Computed values

crystal  symmetry  system  functional  remark  energy of formation [eV]
Gd<sub>3</sub>CuSnS<sub>7</sub>  #173  neutral Va<sub>S</sub> center (site 3 of 3), 24-atom cell, from the pure elements  MACE-MPA-0+D3(BJ) (machine-learned potential)  -  3.8
MgLaRu<sub>2</sub>Ge<sub>2</sub>  #99  neutral Ge<sub>Ru</sub> center, 24-atom cell, from the pure elements  r2SCAN  -  2.2
LaPtAs  #194  neutral Va<sub>As</sub> center, 36-atom cell, from the pure elements  MS1  doubtful: it includes the strain energy of another functional's geometry  3.6
Sr<sub>4</sub>Mg<sub>3</sub>  #191  neutral O<sub>i</sub> center, 42-atom cell, Mg-rich  rev-vdW-DF2  doubtful: it includes the strain energy of another functional's geometry  -5.7
TiAl3  P63/mmc  neutral Ti vacancy, 48-atom cell, Al-rich  HSE06  doubtful: it includes the strain energy of another functional's geometry  -0.4
ZrNbCN  #25  neutral Va<sub>Nb</sub> center (next to 4 C and 2 N), 32-atom cell, from the pure elements  MS1  doubtful: it includes the strain energy of another functional's geometry  3.9
Ca4AuGa3  Pmm2  neutral Ca vacancy (next to 4 Au and 3 Ga), 32-atom cell, from the pure elements  r2SCAN  -  1.9
Cu<sub>2</sub>Si  #189  neutral Va<sub>Si</sub> center (site 1 of 2), 27-atom cell, Si-rich  PBEsol  -  0.4
Ti4WAl2C3  R3m  neutral Al-on-W antisite, 40-atom cell, from the pure elements  HSE06  doubtful: it includes the strain energy of another functional's geometry  1.2
HfTiPtS6  P3m1  neutral Pt interstitial, 36-atom cell, from the pure elements  r2SCAN  doubtful: it includes the strain energy of another functional's geometry  0.7
B2 RhGa  -  neutral Va<sub>Ga</sub> center, 32-atom cell, Rh-rich  OFR2  doubtful: it includes the strain energy of another functional's geometry  -0.5
SnPtSSe3  P3m1  neutral Sn vacancy, 24-atom cell, from the pure elements  rev-vdW-DF2  -  3.7
Pb<sub>4</sub>SnSe<sub>4</sub>Te  #8  neutral Sn<sub>Se</sub> center (site 2 of 4), 30-atom cell, from the pure elements  r2SCAN  -  3.0
Pd<sub>12</sub>In<sub>3</sub>Sb  #123  neutral H<sub>i</sub> center, 32-atom cell, from the pure elements  PET-OMat-S (machine-learned potential)  -  -0.3
ordered Hf<sub>0.5</sub>Zr<sub>0.25</sub>Ti<sub>0.25</sub>S<sub>2</sub>  #156  neutral Va<sub>Hf</sub> center (site 1 of 2), 36-atom cell, from the pure elements  r²SCAN-L  doubtful: it includes the strain energy of another functional's geometry  7.6
ZrSHBr  -  neutral S<sub>Br</sub> center in a sheet, 48-atom cell, from the pure elements  HSE06  doubtful: it includes the strain energy of another functional's geometry  1.4
ordered Cd<sub>0.5</sub>Hg<sub>0.25</sub>Zn<sub>0.25</sub>Se  #115  neutral Va<sub>Cd</sub> center, 32-atom cell, from the pure elements  HSE06  doubtful: it includes the strain energy of another functional's geometry  4.1
Co2PtNiAl4  R-3m  neutral Al-on-Pt antisite, 32-atom cell, from the pure elements  PBEsol  -  2.3
ZrTi<sub>4</sub>NbN<sub>6</sub>  #10  neutral Va<sub>Ti</sub> center (site 2 of 2), 24-atom cell, from the pure elements  PBEsol  doubtful  3.2
LaZn<sub>5</sub>Ga<sub>7</sub>  #5  neutral O<sub>i</sub> center, 26-atom cell, from the pure elements  MACE-MPA-0 (machine-learned potential)  -  -2.5
In2GaP2As  Cm  neutral In vacancy (site 1 of 4), 36-atom cell, from the pure elements  optB88-vdW  doubtful: it includes the strain energy of another functional's geometry  3.8
ordered Ga<sub>0.625</sub>Al<sub>0.375</sub>P<sub>0.25</sub>As<sub>0.75</sub>  #6  neutral As<sub>P</sub> center (next to 1 Al and 3 Ga), 32-atom cell, from the pure elements  LDA  doubtful: it includes the strain energy of another functional's geometry  0.1
ScSe (scandium monoselenide)  #194  neutral Va<sub>Se</sub> center (site 1 of 2), 32-atom cell, Sc-rich  HSE06  doubtful: it includes the strain energy of another functional's geometry  0.6
La<sub>2</sub>PdSi<sub>3</sub>  #191  neutral Va<sub>Pd</sub> center, 24-atom cell, from the pure elements  PBEsol  -  2.4
Fe<sub>14</sub>AlSi  #123  neutral Va<sub>Fe</sub> center (site 4 of 5), 32-atom cell, from the pure elements  PBEsol  -  2.4
MgB<sub>2</sub>GeO<sub>6</sub>  #148  neutral Va<sub>O</sub> center, 40-atom cell, from the pure elements  mBEEF  doubtful: it includes the strain energy of another functional's geometry  6.0
Hf<sub>3</sub>Co<sub>4</sub>Si<sub>4</sub>  #71  neutral Va<sub>Hf</sub> center (6-fold site), 33-atom cell, from the pure elements  optPBE-vdW  doubtful: it includes the strain energy of another functional's geometry  3.2
Au<sub>4</sub>Cu<sub>3</sub>In  #12  neutral Va<sub>Cu</sub> center (next to 8 Au and 4 Cu), 32-atom cell, from the pure elements  PBEsol  doubtful: it relaxed to a cell whose proportions differ from the given one's by over 8%  0.6
Ca<sub>2</sub>NiZn<sub>7</sub>  #115  neutral Va<sub>Zn</sub> center (site 1 of 5), 30-atom cell, from the pure elements  OFR2  doubtful: it includes the strain energy of another functional's geometry  0.6
InSb<sub>2</sub>Te<sub>4</sub>  -  neutral Va<sub>In</sub> center in a sheet, 28-atom cell, from the pure elements  MACE-MPA-0 (machine-learned potential)  -  0.7
ordered WS<sub>0.5</sub>Se<sub>1.5</sub>  #25  neutral Va<sub>W</sub> center (site 3 of 4), 24-atom cell, from the pure elements  rVV10  doubtful  4.6
BaPbZr2O6  Cm  neutral O vacancy (site 3 of 4), 30-atom cell, from the pure elements  MACE-MPA-0 (machine-learned potential)  -  5.0